DFT results

When the splitting of the silicon–nitrogen bond of SiF2-NH in the SiF2NH(SiH2NH)2 ring, a molecular model of silicon nitride, through H3O⁺-mediated acid hydrolysis in water (associative pathway, 3 additional explicit waters, etchant concentration 1 mol/L) is calculated with ωB97M-V/SMD//B3LYP-D4 (remark: this method missed its lab check), the electronic energy of the sixth transition state relative to the separated reactants (2 H transfers) is -92.0 kJ/mol, the electronic energy of the seventh intermediate relative to the separated reactants (adduct) is -93.2 kJ/mol, the electronic energy of the seventh transition state relative to the separated reactants (Si-N breaks) is -67.7 kJ/mol and the electronic energy of the post-reaction complex with respect to the separated reactants is -144.9 kJ mol⁻¹.